DFT results

[r²SCAN+rVV10] anatase polymorph of TiO2, (101) film at +3% biaxial strain, space group C2/m (remark: not checked against measurements): mean bond length of Ti = 1.958 Å, shortest bond of Ti = 1.904 Å, effective coordination number of Ti = 5.9, largest displacement of Ti from its ideal site = 0.06 Å, largest displacement of O from its ideal site = 0.05 Å
[r²SCAN+rVV10] rutile TiO2 with 1 Si for Ti in 8 formula units, stress-free, space group C2/m (remark: not checked against measurements): mean bond length of Ti = 1.944 Å, shortest bond of Ti = 1.873 Å, effective coordination number of Ti = 5.8, largest displacement of Ti from its ideal site = 0.15 Å, mean bond length of Si = 1.807 Å, shortest bond of Si = 1.780 Å